Simulation summary

Compound & Case & Theory & Remark & Result \\
\hline
borophosphosilicate glass with three B and two P to 14 Si (modelled as Si28B6P4O75) & reaction Si-O + H2O → Si-OH + H-O of one molecule with one Si-O bond, at one 1.61 Å bond picked as typical, with the attacked Si bonded to 4 O, and the leaving O to 2 Si at an angle of 144° to the bond & r2SCAN on r2SCAN+rVV10 geometries & barely checked against measurements; the glass is a bond-switching model; probably about 0.2 eV too low, to judge by coupled cluster on molecules & barrier height ΔE‡ relative to the infinitely separated molecule and glass 1.49 eV \\
MFM capacitor at V = 0 (film: Pca21 Hf$_{0.5}$Zr$_{0.5}$O$_{2}$ (001), both electrodes: W (110)) & 8 cation planes thick, ordered alloy, bcc W strained to fit the film, abrupt single-domain model, polarization counted from cubic fluorite, with 1 O removed for each outermost cation at its top interface & r2SCAN+rVV10 & not checked against measurements & polarisation-induced change in mean electron barrier Δφ$_{n}$ (both interfaces, up state minus down state) -0.80 eV; ΔE (P$_{up}$ state minus P$_{down}$ state) 0.51 J m-2; V$_{top}$ for equally stable P↑ and P↓ states (first order) -0.50 V \\